Relaxed structures from a DFT study of a free-standing 1.45 nm thick (010) film of TiSi (Pnma); 8 atomic layers

They can include metastable forms, forms that only their symmetry keeps from distorting, and reference structures, such as a clean host or a free molecule. Many lattices were held, and may come from another functional.

A film (16 Si and 16 Ti atoms), relaxed in PBEsol:
32
Lattice="4.9922 0 0 0 6.5106 0 0 0 27.7" pbc="T T F"
Si 0.559 3.009 7.444
Si 1.937 6.264 7.444
Ti 3.072 2.13 7.711
Ti 4.416 5.385 7.711
Ti 0.618 1.148 9.296
Ti 1.878 4.403 9.296
Si 3.207 0.285 9.37
Si 4.282 3.54 9.37
Si 0.743 2.964 11.145
Si 1.753 6.219 11.145
Ti 3.144 2.105 11.156
Ti 4.344 5.36 11.156
Ti 0.633 1.145 12.948
Ti 1.863 4.4 12.948
Si 3.22 0.285 12.952
Si 4.268 3.541 12.952
Si 0.724 2.97 14.748
Si 1.772 6.225 14.748
Ti 3.129 2.11 14.752
Ti 4.36 5.366 14.752
Ti 0.648 1.15 16.544
Ti 1.848 4.406 16.544
Si 3.239 0.292 16.555
Si 4.249 3.547 16.555
Si 0.71 2.971 18.33
Si 1.786 6.226 18.33
Ti 3.114 2.107 18.404
Ti 4.374 5.363 18.404
Ti 0.576 1.126 19.989
Ti 1.92 4.381 19.989
Si 3.055 0.247 20.256
Si 4.433 3.502 20.256

A film (16 Si and 16 Ti atoms), relaxed in r2SCAN:
32
Lattice="4.9922 0 0 0 6.5106 0 0 0 27.7" pbc="T T F"
Si 0.54 3.012 7.391
Si 1.956 6.267 7.391
Ti 3.057 2.139 7.662
Ti 4.431 5.394 7.662
Si 3.203 0.287 9.335
Ti 0.62 1.155 9.254
Si 4.286 3.543 9.335
Ti 1.876 4.41 9.254
Ti 3.144 2.107 11.132
Si 0.733 2.97 11.122
Ti 4.345 5.363 11.132
Si 1.763 6.225 11.122
Si 3.211 0.283 12.946
Ti 0.632 1.145 12.94
Si 4.277 3.538 12.946
Ti 1.864 4.4 12.94
Ti 3.128 2.111 14.76
Si 0.715 2.972 14.754
Ti 4.361 5.366 14.76
Si 1.781 6.227 14.754
Si 3.229 0.286 16.578
Ti 0.647 1.148 16.568
Si 4.259 3.541 16.578
Ti 1.849 4.403 16.568
Ti 3.116 2.101 18.446
Si 0.706 2.968 18.365
Ti 4.372 5.356 18.446
Si 1.79 6.223 18.365
Ti 0.561 1.116 20.038
Ti 1.935 4.371 20.038
Si 3.036 0.243 20.309
Si 4.452 3.499 20.309
